{"compound": "aluminum-doped 3C-SiC (F-43m) with [Al_C] = 4.5×10²⁰ cm⁻³ (0.926% of that sublattice)", "system": "periodic array of neutral dopants, at the undoped r2SCAN lattice, no spin-orbit coupling", "method": "DFT (r2SCAN)", "remark": "not checked against measurements", "calculated mean height above the valence band edge of the majority-spin impurity band in the forbidden gap [eV]": 0.93, "calculated low-energy edge of the spin-majority impurity band (IB) in the forbidden gap, measured from the VB top [eV]": 0.87, "calculated in-gap impurity band (IB) upper edge for majority spin (VBM = 0) [eV]": 0.99, "occupation of the spin-up (majority) impurity band in the bandgap [%]": 100, "Al character of the majority-spin in-gap impurity band [%]": 19, "in-gap IB weight on the NN atoms of Al (majority spin, ↑) [%]": 29}